DFT results

compound, system, functional, remark, electron affinity [eV]
GeSe, "neutral Se vacancy in a sheet, 36-atom cell", PBE, -, 3.77
SiO2, "(001) film, about 7 Å thick, with S for the outermost O", PBE, -, 4.19
ordered GeSe0.25S0.75, atomically thin sheet, LDA+SOC, -, 3.71
In6Ga2Se6TeS, sheet, optB86b-vdW, doubtful, 4.48